In experiments on CuTe (Pmmn), the formation enthalpy is -6 kcal/mol (298 K). Within DFT (LDA), CuTe (space group Fm-3m) (remark: doubtful: it includes the strain energy of another functional's geometry) is found to have a formation energy of 0.05 eV per atom.